- (2×1)-reconstructed Si(100) surface with each dimer capped by one NH<sub>2</sub> and one H and all NH<sub>2</sub> on the same side of the row, band of the scissor of NH2 bonded to Si (2 modes per cell) at the reacting site after the step N-H* + HfCl4 → N-HfCl3* + HCl, in-plane cell area of 1.2 nm²: PBEsol (remark: not checked against measurements; the product may have lower forms) infrared intensity (per cell, field normal to the surface) 21 km/mol
- amorphous SiO<sub>2</sub> with 4.1 OH/nm², band of the antisymmetric C-H stretch of CH2 bonded to two C (mixed with the antisymmetric C-H stretch of CH2 bonded to C and Si; one mode per cell) at the reacting site after the step O-H* + Si(nPr)Cl3 → O-Si(nPr)Cl2* + HCl, in-plane cell area of 1.5 nm²: PBEsol (remark: not checked against measurements; one small patch, and a learned potential made the glass; the product may have lower forms) infrared intensity (per cell, field normal to the surface) 0.8 km/mol